When AlH3(N(CH3)3) adsorbed on Al/Rh-terminated RhAl(110) precovered with 15.8 Rh per nm² (1.01 nm² cell) is calculated with rev-vdW-DF2 (remark: an adsorbed state may be short-lived; it may split as it lands), the nearest-neighbour Al_ads–Rh_surf distance is 2.38 angstrom, the nearest-neighbour H_ads–Rh_surf distance is 1.65 angstrom, the Al-N bond length of the adsorbed species is 2.01 angstrom, the C-N bond length of the adsorbed species is 1.49 angstrom and the longest Al–H bond in the adsorbed species is 1.90 angstrom.